DFT results

r²SCAN+rVV10 gives 121Sb Mössbauer spectroscopy of Ba2InSb2 (space group Cmc21, No. 36) a ⟨δ⟩ relative to InSb of 0.19 mm/s.
r²SCAN gives F8LuNaZn2 (space group I422, No. 97) an occupation n_5d per Lu atom of 0.9, a Lu 5d-band center vs. VBM (occupied states) of -3.43 eV, an occupation n_4f per Lu atom of 14, a Lu 4f-band center vs. VBM (occupied states) of -0.89 eV, an occupation n_3d per Zn atom of 9.9 and a Zn 3d-band center vs. VBM (occupied states) of -3.41 eV.
r²SCAN predicts that Ca5Pt4Ag (space group P4/mmm) has an interband ε2 at 0.5 eV of 16, an interband ε2 at 0.75 eV of 30, an interband ε2 at 1 eV of 40, an interband ε2 at 1.25 eV of 57, an interband ε2 at 1.5 eV of 39 and an interband ε2 at 2 eV of 13.
r²SCAN gives TmOsB2 (space group Pnma) a stiffness matrix element C11 of 392 GPa, a stiffness matrix element C12 of 90.4 GPa, a stiffness matrix element C13 of 144 GPa, a stiffness matrix element C22 of 449 GPa, a stiffness matrix element C23 of 172 GPa and a stiffness matrix element C33 of 395 GPa.
HSE gives Tl2Ba2Ca3Cu4O12 (space group I4/mmm) a largest sphere-integrated Cu moment magnitude of 0.65 μ_B.
r²SCAN gives Ge3MnRh4Y2 (space group P-4m2, No. 115) an occupation n_4d per Y atom of 1.9, an Y 4d-band center vs. EF (occupied states) of -2.61 eV, an occupation n_3d per Mn atom of 5.5, a Mn 3d-band center vs. EF (occupied states) of -2.96 eV, an occupation n_4d per Rh atom of 8.4 and a Rh 4d-band center vs. EF (occupied states) of -2.88 eV.
r²SCAN gives BiFMoO4 (space group C2/m, No. 12) a b-axis hole mass mh,b of 1.2 mₑ, a hole effective mass along a direction 16° from [10−1] of 1.5 mₑ and a hole effective mass along a direction 3° from [101] of 2.2 mₑ.
r²SCAN+rVV10 gives Ag2AsPSe4 (space group P1, No. 1) a slope of Eg versus pressure of -94.3 meV/GPa, a calculated band gap volume deformation potential of 1.81 eV, a calculated hydrostatic deformation potential of the lowest direct gap (dE/d ln V) of 0.90 eV and a bulk modulus −V(∂P/∂V) of 19.2 GPa.
r²SCAN gives Rh6Sb3SiSr (space group P-6m2, No. 187) a first-neighbor distance r(Rh–Si) of 2.48 Å, a first-neighbor distance r(Rh–Sb) of 2.62 Å and a first-neighbor distance r(Sr–Sb) of 3.17 Å.
r²SCAN predicts that Ni4Si4Th3 (space group Immm, No. 71) has an ωp of 3.17 eV, a Fermi-surface rms average of vF of 3.29 ×10⁵ m/s, a ρλ of 18.0 ×10⁻¹⁶ Ω m², a ħω_p,min of 2.94 eV, an ωp,max of 3.33 eV and a product of resistivity and electron mean free path along the most favourable axis of 15.9 ×10⁻¹⁶ Ω m².
r²SCAN gives Ga3Hf2Zn3 (space group Pmmm, No. 47) an ωp of 5.57 eV, a Fermi-surface rms average of vF of 8.87 ×10⁵ m/s, a ρλ of 15.0 ×10⁻¹⁶ Ω m², a ħω_p,min of 5.43 eV, an ωp,max of 5.72 eV and a product of resistivity and electron mean free path along the most favourable axis of 13.8 ×10⁻¹⁶ Ω m².
r²SCAN gives Al2La3Sn2 (space group Immm, No. 71) a ΔHf of -0.76 eV/atom.